| Compound | Space group | Method | Calculated E_gap [eV] |
|---|---|---|---|
| trigonal AgScSe2 | P3m1 | DD-r2SCANH with spin-orbit coupling | 1.98 |